Computed values

monoclinic ZrO2 (P21/c), C on O's site next to Ta on Zr's site by DFT (r2SCAN) (remark: the host may rearrange around C_O–Ta_Zr(+7); C_O–Ta_Zr(+7) may not be converged) => metastable transition level above valence band (+7/+6) 1.98 eV
baddeleyite-type HfO<sub>2</sub>, defect pair of interstitial Li and a Hf-site vacancy by PBE0 (remark: the host may rearrange around v_Hf–Li_i(+1); the host may rearrange around v_Hf–Li_i(0)) => metastable transition level above valence band (+1/0) 1.90 eV